Calculated properties

crystal  space group  case  functional  remark  result
clean Mo(110)  -  band of the in-plane vibration of H bonded to three Mo (the lower in wavenumber of 2 such; one mode per cell) at the reacting site after the step aniline → NHPh* + H* (aniline dissociates at a bond to H), 1.1 nm² cell  GGA-PBEsol  such values missed their lab check in r2SCAN+rVV10; the product may have lower forms  harmonic normal-mode frequency 810 cm-1
Mo₃Al  Pm-3n  vacancy-assisted calcium migration, on Mo's site, paired with a vacancy of Mo  PBEsol on r2SCAN geometries  not checked against measurements  solute–vacancy binding energy (positive = attractive) 1.71 eV
bare Ru(0001)  -  O atom (bonded to C and Hf) of intact adsorbed Hf(OtBu)4, coverage 0.63 per nm²  RPBE ΔSCF on r2SCAN+rVV10 geometries  its lab check passed, but had no case like this  O 1s core-level binding energy (CLBE, Fermi-level reference, aligned to one measured peak) 530.83 eV
bare (100) face of Si with tilted dimers in p(2×2) periodicity  -  one impact of a neutral 25 eV Ne atom, incident along the normal, on a line that passes 1.79 Å from Si at the top and 0.84 Å from Si 1.4 Å below the top, slab at 0 K, at the moment of the greatest force on the projectile  RPBE on r2SCAN geometries  not checked against measurements; one trajectory, not a mean  potential energy referenced to the undisturbed surface and a distant projectile 9.03 eV
SiO₂/Si(110)  -  O atom (bonded to 2 Si at 1.62 Å with an angle of 132°; 3.3 Å from the defect's centre; 2.5 Å into the amorphous SiO2 from the interface) at a Si dangling bond (backed by three Si, a centre of the Pb family) with added F (charge 0; 0.1 Å into the Si from the interface) in a stack  HSE06 ΔSCF  atoms' shifts narrowly missed their lab check; one small model of the interface  O 1s binding energy shift relative to the average inside the defect-free amorphous SiO₂ -0.38 eV
near-interface W_Ga plus H in an a-Al₂O₃/a-InGa₃Zn₂O₈ stack  -  6.4 Å into the amorphous InGa3Zn2O8 from interface 1  HSE  one site in one model  total spin magnetisation in charge state +3 1 Bohr magnetons; Hirshfeld spin on the main spin-bearing atom, W, q = +3 0.78 Bohr magnetons
zinc-blende ZnS(110), with one H2S for each top Zn, a third of them split into SH and H  -  etch step *Zn + *SH + HF(g) + HF(g) → *Zn-F + HF(g) + H2S(g) (HF turning SH into H2S, with a second HF as the proton's relay), 1.22 nm² cell  RPBE//r2SCAN+rVV10  not checked against measurements; a lower path may exist; the reference surface relaxed to a lower form; the saddle covers only part of the step  activation barrier relative to the adsorbed state 0.90 eV; relative energy of the transition state, with the separated reactants as zero 0.46 eV
TaC  Fm-3m  vacancy-assisted yttrium migration, on Ta's site, paired with a vacancy of Ta, rich limits set by the pure elements or spontaneous vacancies, ignoring other compounds  PBEsol on r2SCAN geometries  the same calculation in r2SCAN missed its lab check; diffusion in real samples may be far faster  Q with thermal equilibrium vacancies (Ta-rich limit) 8.93 eV; Q with thermal equilibrium vacancies (C-rich limit) 8.50 eV
hydroxyl-terminated hexagonal La₂O₃(0001) with a surface OH density of 10.0 nm⁻²  -  F atom (bonded to La of the surface; accepting 3 H bonds from O) of reacted F2 (split into 2 × F (on La)), coverage 0.83 per nm²  r2SCAN on r2SCAN+rVV10 geometries  one of several forms of this termination; the surface is metastable, as it has a lower form; other products may be lower; a little less sure, as it converged slowly  net Bader charge of the core-ionized fluorine atom, core-hole charge included -0.02 e; increase in the adsorbate's Bader electron population with the core hole (an overestimate of the charge transfer) 0.21
anatase cell of 16 TiO₂ units with zinc replacing 1 of the titanium atoms and 2 H in the interstices  -  lowest arrangement found, stress-free, space group P1  r2SCAN+rVV10  not checked against measurements  effective number of nearest neighbors around Zn 5.7; maximum Zn displacement from the ideal position 0.04 Å; maximum O displacement from the ideal position 0.52 Å; average bond length at the H sites 0.978 Å; shortest nearest-neighbour bond length at H sites 0.976 Å; effective number of nearest neighbors around H 1
As substituting for Si at the metastable form of the coincidence interface of Si-terminated NiSi2(111) with O-terminated α-quartz SiO2(0001)  -  one solute atom per 0.88 nm², matched at 7:4 surface cells, rotated by 19.1°, SiO2 strained by 2.4% and 2.4%  r²SCAN  this method missed its lab check; an idealized interface, with no sites tried inside the SiO2; the partner has distorted; the clean interface may be only metastable; the fracture surfaces are metastable; the conductor would break within itself first; the bare oxygen-rich face may have a lower form  free-surface minus interface segregation energy per solute atom (Rice-Wang, negative = embrittling), with the solute on the NiSi₂ fracture surface -0.60 eV; change in work of separation per unit area, solute on the NiSi₂ fracture surface -0.11 J/m2
gas-phase reaction of the rhodium amidinate complex Rh(Me-amd)(CO)₂ with atomic fluorine to form Rh(CH₃NC(CH₂)NCH₃)(CO)₂ and HF  -  Me-amd: N,N'-dimethylacetamidinate  ωB97M-V on a saddle from the learned potential OrbMol-v2  not checked against measurements; DFT didn't confirm this saddle  E_elec(TS) − E_elec(separated reactants) on the doublet surface -121.5 kJ/mol
atomic I adsorbed on Ir(111) precovered with 2.9 PF3 per nm²  -  1.03 nm² cell  optB88-vdW//rev-vdW-DF2  the same calculation in rev-vdW-DF2 missed its lab check on clean surfaces  energy of adsorption (negative = exothermic) -3.01 eV; adsorption energy difference from the bare surface (positive if weaker) 0.01 eV
surface reaction W(CH₃)₆_ad → W(CH₂)(CH₃)₅_ad + H_ad on Si-terminated WSi₂(112) (tetragonal phase) in the presence of 6.4 coadsorbed Cl per nm²  -  1.24 nm² cell  r2SCAN+rVV10//rev-vdW-DF2  the same calculation in rev-vdW-DF2 missed its lab check on clean surfaces' barriers; the surface itself rearranges; an adsorbed state may be short-lived; only a state on top of the layer, and a chemisorbed one may have been missed; the layer has a lower arrangement that the search missed; the layer rearranges into a higher form than its reference, and a lower one may exist; may include a further rebuilding of the surface; only an estimate, as no saddle converged  barrier height from the adsorbed reactant to the transition state 1.12 eV
SiO₂ on biaxially strained Si₀.₇₅Ge₀.₂₅(110) (in-plane lattice constant of Si)  -  Si dangling bond (backed by three Si, a centre of the Pb family) near the interface, 0.7 Å into the Si0.75Ge0.25 from interface 2, total charge -1, reaction: Si-H + H in a bond of the channel → bare Si + H2  HSE  one path at one site in one model; the bonds that change differ from those named; this method missed its lab check  energy of the initial state relative to the neutral dangling bond alone, H2 in the gas and an electron at the conduction edge of Si0.75Ge0.25 0.69 eV; energy of the final state relative to the neutral dangling bond alone, H2 in the gas and an electron at the conduction edge of Si0.75Ge0.25 0.56 eV
ZnTe  F-43m  indium dopant on a zinc site (InZn), charge +1, no free-carrier scattering, 1e20 defects/cm³  HSE06 (partly with r2SCAN force constants) + T-matrix and Boltzmann transport  the same calculation in r2SCAN missed its lab check on dopants that give free carriers; the defect's scattering is probably a little low; the change in the bonds probably reaches beyond the atoms calculated  mean defect scattering rate of 0.5 THz phonons 0.029 ns⁻¹; mean defect scattering rate of 1 THz phonons 0.90 ns⁻¹; mean defect scattering rate of 1.5 THz phonons 17 ns⁻¹; mean defect scattering rate of 2 THz phonons 13 ns⁻¹
α-cristobalite SiO2(101) with 4.9 single silanols per nm²  -  band of the O-H stretch of hydrogen-bonded OH bonded to Hf and Si (one mode per cell) at the reacting site before the step O-HfCl3* + MeNH2 → O-HfCl2(NHMe)* + HCl (earlier: HfCl4 binds at O-H and loses Cl as HCl), 1.6 nm² cell  GGA-PBEsol  -  average bond length for the stretching mode 0.998 Å
a-SiOCN (11 at.% H, Si₄₀O₄₀N₁₈C₁₀H₁₄ supercell)  -  reaction Si-C + HBr → Si-Br + H-C of one molecule with one Si-C bond, at one 1.98 Å bond picked for a low transition state and for a low product, with the attacked Si bonded to 2 O, 1 N and 1 C, and the leaving C to 2 H and 2 Si at angles of 97°, 109° and 140° to the bond, with the molecule beside it, before it reacts  r2SCAN+rVV10  the glass is a bond-switching model  internuclear distance r between the attacked silicon and the leaving carbon 1.98 Å; distance between the attacked Si and the Br of the molecule 4.12 Å; distance between the Br of the molecule and the transferred H 1.44 Å; d(C_leaving–H_transferred) 4.47 Å
gas-phase ion-pair formation e⁻ + Mg(NH2)(NHtBu) → Mg(NHtBu)⁺ (rearranged) + NH2⁻ + e⁻  -  -  B2GP-PLYP-D3(BJ)//ωB97X-D3(BJ)  not checked against measurements  0 K thermochemical threshold energy 9.54 eV
hydroxylated rutile SnO₂(110), 4.7 OH_t and 4.7 OH_b per nm²  -  C atom (in C3H9Si; bonded to 3 H and Si; one of 3 alike) of the adsorbed product of the step O-H* + SiMe3(NMe2) → O-SiMe3* + HNMe2, coverage 0.78 per nm²  r2SCAN ΔSCF on r2SCAN+rVV10 geometries  not checked against measurements; the product may have lower forms  initial-state C 1s binding-energy shift vs. C bound to 3 H and Si in gas-phase (dimethylamino)trimethylsilane (DMATMS) 0.09 eV
amorphous phase of Ru₅₀Nb₅₀  -  melt-quenched, atoms at rest  r2SCAN + Kubo-Greenwood on PBEsol geometries  this method missed its lab check on glasses; a learned potential made the glass  ρ(T → 0) 123 μΩ cm
pre-reaction complex of the gas-phase protolysis Ta(OH)₃Cl₂ + H₂O → Ta(OH)₄Cl + HCl  -  singlet  PW6B95-D3(BJ)//ωB97X-D3(BJ)  not checked against measurements  ΔH_298 with respect to the isolated reactants -58.0 kJ/mol
diffusion of the interstitial O along the (110) twin boundary in MnP-type NiSi  -  -  RPBE  not checked against measurements; some host atoms leave their sites in the lowest form  migration barrier along [001] 1.02 eV; migration barrier along [1-10] 1.02 eV; lowest-direction migration energy relative to bulk 0.52 eV; migration barrier in the easiest direction minus the bulk's, plus the segregation energy -0.13 eV
isolated Pb adatom on O-terminated TiN(111) (a full O monolayer in place of the next N layer)  -  -  transition-state theory on rev-vdW-DF2 with r2SCAN+rVV10's prefactor  the same calculation in r2SCAN+rVV10 missed its lab check on barriers; an idealized termination  surface-diffusion hop rate per path, lowest-barrier direction, 25 °C 4.2e+07 s⁻¹; surface-diffusion hop rate per path, lowest-barrier direction, 100 °C 3.5e+08 s⁻¹; surface-diffusion hop rate per path, lowest-barrier direction, 250 °C 3.9e+09 s⁻¹; surface-diffusion hop rate per path, lowest-barrier direction, 400 °C 1.5e+10 s⁻¹